* Pd2Mg2CaAs2 (R-3m, No. 166): DFT-r2SCAN Fermi-level density of states 0.21 per eV per atom
* Yb2Zn17 (R-3m): DFT-r2SCAN ⟨ε_2^inter⟩ (800–2500 nm) 63
* PuSrO4 (C2/m, No. 12): r2SCAN+U abs(m_spin) on Pu (SOC) 1.91 μ_B, spin contribution to the total magnetic moment with SOC 1.94 μB per formula unit
* SmIrIn2 (Cmcm): DFT-r2SCAN real dielectric function ε_1(633 nm) 3.6, imaginary part of the dielectric constant at a wavelength of 633 nm 19
* Pt3FeNb (C2/c, No. 15): DFT-r2SCAN partial DOS of Nb 4d states at E_F per eV and Nb atom 0.75, partial DOS of Fe 3d states at E_F per eV and Fe atom 0.80, partial DOS of Pt 5d states at E_F per eV and Pt atom 0.28
* Ba2LaMoO6 (C2/m): r2SCAN+U calculated bandgap 1.1 eV
* Sr2MgAg (P4/mmm): DFT-r2SCAN interband imaginary permittivity ε″ at 0.5 eV 56, interband imaginary permittivity ε″ at 0.75 eV 25, interband imaginary permittivity ε″ at 1 eV 8.7, interband imaginary permittivity ε″ at 1.25 eV 4.5, interband imaginary permittivity ε″ at 1.5 eV 3.8, interband imaginary permittivity ε″ at 2 eV 9.2
* PtSc3N (Pnma, No. 62): DFT-r2SCAN Drude plasma frequency 2.06 eV, r.m.s. Fermi speed 1.74 ×10⁵ m/s, resistivity–mean free path product (ρλ) 22.8 ×10⁻¹⁶ Ω m², minimum plasma frequency 1.85 eV, maximum plasma frequency 2.25 eV, best-axis ρλ 19.0 ×10⁻¹⁶ Ω m²
* Al2Ag2Sr (I4/mmm, No. 139): DFT-r2SCAN E_form -0.2 eV atom⁻¹
* ZnBiF5 (C2/c, No. 15): r2SCAN shifted to the HSE06 gap + SOC n_∞ 1.65, electronic part of the relative permittivity (ε_el) 2.71, refractive index at 589 nm 1.67, birefringence in the long-wavelength limit 0.038, optical birefringence at 589 nm 0.043, Abbe value 35
* PdPO4·H2O (C2/c, No. 15): DFT-r2SCAN E_form -1.4 eV atom⁻¹
* NaO3 (Imm2, No. 44): DFT-r2SCAN a-axis electron effective mass 12 m_0, effective electron mass in the c direction 12 m_0, m_e*[010] 19 m_0
* Ag2Ca4Ge (R-3m, No. 166): DFT-r2SCAN average Ca Bader charge 1.30 e, average Ag Bader charge -1.69 e, average Ge Bader charge -1.83 e
* Mg2BaRb3H9 (P-3m1, No. 164): r2SCAN + SOC spin-splitting energy ΔE (VB) 0.00 meV, valence-band spin-splitting constant 0.00 eV Å, conduction-band spin splitting Δ_c 0.00 meV, conduction-band spin-splitting coefficient α 0.00 eV Å
* MgPd2Au (Fm-3m): DFT-r2SCAN E_form -0.5 eV atom⁻¹
* ULa2Cs3S6 (C2/m, No. 12): r2SCAN+rVV10 net spin moment 0.0 μB/atom
* Sr3TeS2 (Immm, No. 71): r2SCAN+rVV10 average volume of strontium atoms by Bader partitioning 19.6 Å3, average volume of tellurium atoms by Bader partitioning 48.5 Å3, average volume of sulfur atoms by Bader partitioning 37.8 Å3
* RePaMnO6 (P-31c, No. 163): r2SCAN+U hole effective mass in the ab plane 7.8 m_0, m_h* along c 7.7 m_0
* Ni5MnP (P4/mmm, No. 123): DFT-r2SCAN E_form -0.3 eV atom⁻¹
* SrScO5As (C2/c, No. 15): DFT-r2SCAN occupation n_3d per Sc atom 1.2, DOS-weighted average of E − E_VBM over occupied Sc 3d states -2.39 eV, occupation n_4s per As atom 0.5, DOS-weighted average of E − E_VBM over occupied As 4s states -8.95 eV, occupation n_4p per As atom 1.2, DOS-weighted average of E − E_VBM over occupied As 4p states -5.44 eV
* PbLi2K2O4 (C2/m, No. 12): DFT-r2SCAN effective hole mass parallel to a 3.0 m_0, hole effective mass perpendicular to the ab plane 4.8 m_0, effective hole mass parallel to b 6.6 m_0
* Ni4Ta (I4/m, No. 87): DFT-r2SCAN G-modulus 80.9 GPa, elastic modulus 218 GPa, Poisson's ratio σ 0.35, density ρ 11.8 g/cc, K 236 GPa, universal anisotropy 1.4
* AlIr2Sr2Si (P4mm, No. 99): DFT-r2SCAN average Sr Bader charge 1.26 e, average Ir Bader charge -1.89 e, average Al Bader charge 0.86 e, average Si Bader charge 0.40 e
* NdRbTe2 (R-3m, No. 166): DFT-HSE06 (remark: 4f levels left out) calculated bandgap 1.9 eV